Calculated properties

MgSc<sub>2</sub>Fe (space group P4/mmm, No. 123), biaxial ε<sub>∥</sub> = -1%, (001) plane
functional: AM05
remark: doubtful
Fermi-surface average of v<sub>F</sub>: 3.400 10⁵ m/s

omega-titanium, under uniaxial strain of +1% in the [0001] direction
functional: rMS-RPBEl
Fermi-surface average of v<sub>F</sub>: 2.158 10⁵ m/s
strain energy per atom: 1.100 meV per atom
σ<sub>uniaxial</sub> (tensile > 0): 2.513 GPa

copper antimony ditelluride (CuSbTe<sub>2</sub>) (space group Cmmm, No. 65)
functional: DFT-LDA
remark: doubtful
Fermi-surface average of v<sub>F</sub>: 7.390 10⁵ m/s

AgAu<sub>2</sub>Sb (space group Pmmm, No. 47)
functional: DFT-LDA
remark: doubtful
Fermi-surface average of v<sub>F</sub>: 10.14 10⁵ m/s

ordered Hf<sub>0.5</sub>Zr<sub>0.5</sub>N (space group P-6m2, No. 187), P-6m2 symmetry prior to optimization
functional: DFT (PBEsol)
remark: doubtful
Fermi-surface average of v<sub>F</sub>: 4.799 10⁵ m/s

MgAu2Ga (space group Fm-3m), +2.4% biaxial strain in the (001) plane
functional: GW (G₀W₀@PBEsol)
remark: doubtful
Fermi-surface average of v<sub>F</sub>: 11.76 10⁵ m/s

B2 MnPd, biaxial ε<sub>∥</sub> = -2%, (111) plane
functional: r2SCAN meta-GGA
remark: not the ground state; doubtful
Fermi-surface average of v<sub>F</sub>: 5.585 10⁵ m/s

MnRu<sub>2</sub>Co (space group I4/mmm, No. 139), keeping the MnFe<sub>2</sub>Co lattice
functional: DFT (PBEsol)
Fermi-surface average of v<sub>F</sub>: 4.422 10⁵ m/s
spin polarisation near the Fermi level: -1.77 %

L12 TiNi3 (space group Pm-3m)
functional: DFT (PBEsol)
Fermi-surface average of v<sub>F</sub>: 1.906 10⁵ m/s
energy relative to the P63/mmc phase: 17.27 meV per atom

bcc indium
functional: DFT-LDA
remark: doubtful
Fermi-surface average of v<sub>F</sub>: 15.71 10⁵ m/s

TaMo (space group Fd-3m, No. 227), keeping the WMo lattice
functional: HSE06 hybrid DFT
remark: doubtful
Fermi-surface average of v<sub>F</sub>: 7.810 10⁵ m/s

Heusler MnFe<sub>2</sub>Si
functional: DFT-LDA
Fermi-surface average of v<sub>F</sub>: 1.367 10⁵ m/s
spin polarisation near the Fermi level: 95.35 %
highest spin moment of any atom: 2.261 μB